First-principles data

r2SCAN+rVV10 gives GdOI [No. 129] an energy of formation of -3.00 eV/atom.